Compound	Space group	System	Functional	Bulk modulus K [GPa]
Ba3STeSe	No. 10	superlattice period 1 + 1	PET-OMAD-S (machine-learned potential)	37
CoIrW$_{2}$	Pmma	1/1 superlattice	PET-OMat-S (machine-learned potential)	288
SrCaGe2N2	P4mm	1 + 1 superlattice	GGA-PBEsol	80
CaGe$_{2}$O$_{6}$Sr	Pmma	2/2 superlattice	rigid-ion Morse (force field)	207